Simulation summary

DFT-r2SCAN run on Y4P3Se in I4/mmm, no. 139, point defect Hf_Y (next to 5 P and 1 Se), substituted fraction x = 1/16 finished: mean density of states in a window of roughly ±0.4 eV centred on EF = 0.244 states/eV per atom
DFT-PBEsol run on TiPtCuAl in F-43m finished: mean density of states in a window of roughly ±0.2 eV centred on EF = 0.401 states/eV per atom, average electron speed at the Fermi level = 2.645 10⁵ m/s, arithmetic mean of the Voigt and Reuss shear moduli = 44.22 GPa, aggregate Young's modulus Y (VRH) = 122.6 GPa, C11 = 195.0 GPa, C12 = 172.0 GPa
vdW-DF-cx run on La2Pt6Zn(0001) slab in P-3m1, no. 164, film thickness 18.2 Å finished: mean density of states in a window of roughly ±0.2 eV centred on EF = 0.298 states/eV per atom
DFT-PBEsol run on MgAg2GeO4(100) slab in I-4, no. 82, film thickness 10.0 Å finished: ⟨dNN⟩ = 1.894 Å, slab thickness between the outermost nuclei = 9.403 Å, closest atom–atom distance = 1.716 Å
DFT-PBEsol run on SnGeSi2O8 in P2, neutral O vacancy (site 1 of 4), 24-atom cell finished: computed largest gap near EF = 2.339 eV, computed energy of the lowest unoccupied state relative to the highest occupied state = 2.339 eV
DFT-HSE06 run on Y2Sb(100) slab in I4/mmm, no. 139, film thickness 4.4 Å finished: computed band gap Eg = 0.00 eV
TASK run on ordered Mg0.5Hg0.5S(100) slab in Pna2_1, no. 33, film thickness 7.1 Å finished: computed band gap Eg = 2.95 eV
r2SCAN+SOC run on SrMgPdZn in R3m, neutral Pd-on-Mg antisite, 32-atom cell, from the pure elements (remark: doubtful: it includes the strain energy of another functional's geometry) finished: ΔEf = -0.49 eV
DFT (LDA) run on LiGaPb2O6 in P-31m, no. 162, point defect In_Pb, substituted fraction x = 1/6 (remark: doubtful: it includes the strain energy of another functional's geometry) finished: substitution energy E_sub = -0.21 eV
PBEsol+DMFT run on MgNi2O4 in Cmcm, no. 63, point defect Ge_Ni, substituted fraction x = 1/12 finished: maximum dynamically screened moment of a d shell in the paramagnetic state = 1.653 μB, maximum instantaneous local moment of a d shell = 1.773 μB
DFT-PBEsol run on Ag2PdO2(010) slab in Immm, no. 71, film thickness 4.5 Å finished: work function Φ = 5.15 eV
DFT-r2SCAN run on La2Pt2GaGe5 in Amm2, no. 38 finished: mean Ge–neighbor distance (4 nearest neighbors) = 2.593 Å
DFT-HSE06 run on YAgOSe in R-3m, no. 166 finished: cell length a = 3.990 Å, unit-cell parameter c = 32.45 Å, mass per unit volume = 6.497 g/cm^3, ⟨dNN⟩ = 2.425 Å, closest atom–atom distance = 2.198 Å
DFT-PBEsol run on InGa5Sb6 in P-4m2, no. 115, point defect Al_Ga (site 3 of 3), substituted fraction x = 1/10 finished: substitution energy E_sub = 0.02 eV
optB88-vdW run on Cr23C6 in Fm-3m, no. 225 finished: mean density of states in a window of roughly ±0.4 eV centred on EF = 0.871 states/eV per atom
DFT-r2SCAN run on In2GaSbP2 in C2/m finished: cell length a = 6.759 Å, lattice parameter b = 12.31 Å, unit-cell parameter c = 3.799 Å, mass per unit volume = 6.158 g/cm^3, ⟨dNN⟩ = 2.692 Å, mean Sb–neighbor distance (6 nearest neighbors) = 2.965 Å